Computed values

r²SCAN gives Ti2MoNi (P4/mmm) a Debye temperature (elastic) of 350.3 K.
GGA-PBEsol predicts that CuInSi2O6 (R3) (+1% biaxial strain in the (0001) plane) (remark: doubtful: the gap is so narrow that the bands may be inverted) has a direction-averaged hole mass mh (harmonic mean) of 3.783 m_0.
PBEsol+DMFT predicts that CrRu2MoN4 (P-3m1) has a largest paramagnetic-state d-shell local moment at long times of 0.583 μ_B, an instantaneous d-shell moment (maximum over sites) of 2.030 μ_B and a quasi-particle mass in units of the bare band mass of 1.357.
EAM (force field) gives TiMoCo3Pt3 (P-4m2) ((001)-plane biaxial strain: -2.25%) a V/N of 13.7 Å³/atom.
GGA-PBEsol gives FeCoSi (P6_3/mmc) an electronic DOS in a window of about ±0.2 eV centered on the Fermi energy of 1.043 states/eV per atom, a spin polarization near the Fermi level of -43.55 % and a highest spin moment of any atom of 1.885 μ_B.
LAK predicts that N (Immm) (at 4.5 GPa) (remark: doubtful) has a direction-averaged hole mass mh (harmonic mean) of 3.106 m_0.
rVV10 gives C8H7BrO2Ru (P-1) a theoretical band-gap energy of 2.27 eV.
optPBE-vdW gives Sc4IrCo (P4/mmm) (remark: doubtful) an electronic DOS in a window of about ±0.2 eV centered on the Fermi energy of 0.881 states/eV per atom.